r2SCAN+rVV10 predicts that KAg2SbS4 (I-42m) has a heat of formation of -0.48 eV atom⁻¹.
DFT-r2SCAN predicts that U₃O₁₀H₂ (P1̄) has a heat of formation of -2.80 eV atom⁻¹.
DFT-r2SCAN predicts that Dy₄Ba₃O₉ (R32) has a heat of formation of -3.48 eV atom⁻¹.
r2SCAN+U gives HfMnSr₂O₆ (I4/m) a heat of formation of -3.15 eV atom⁻¹.
DFT-r2SCAN gives Mg2Zn3SeS4 (I-4m2) a heat of formation of -1.19 eV atom⁻¹.
r2SCAN+rVV10 predicts that Cs2NaBiCl6 (Fm-3m) has a heat of formation of -1.94 eV atom⁻¹.
DFT-r2SCAN gives La3Os2O10 (C2/m) a heat of formation of -2.54 eV atom⁻¹.
r2SCAN+U predicts that orthorhombic MnYO₃ has a heat of formation of -3.04 eV atom⁻¹.
DFT-r2SCAN gives RhSc₃O₆ (R3̄) a heat of formation of -3.11 eV atom⁻¹.
r2SCAN+rVV10 gives Ba₃B₂S₆ (C2/c) a heat of formation of -1.68 eV atom⁻¹.
DFT-r2SCAN gives NaCl-type YP a heat of formation of -1.87 eV atom⁻¹. Measurements on it find a formation enthalpy of -73.7 kcal/mol (NaCl type).
r2SCAN+rVV10 gives Bi4Se3S3 (Pmc21) a heat of formation of -0.44 eV atom⁻¹.
DFT-r2SCAN predicts that InGd₃O₆ (Cmc2₁) has a heat of formation of -3.21 eV atom⁻¹.
DFT-r2SCAN gives GaAg₂BSe₄ (I4̄) a heat of formation of -0.33 eV atom⁻¹.
DFT-r2SCAN gives CaCO₃ (P1̄) a heat of formation of -2.43 eV atom⁻¹. As measured, CaCO3 (marble (calcite), R-3c) has a formation enthalpy of -1207 kJ/mol (298 K).
DFT-r2SCAN gives C15 Ir₂La a heat of formation of -0.78 eV atom⁻¹.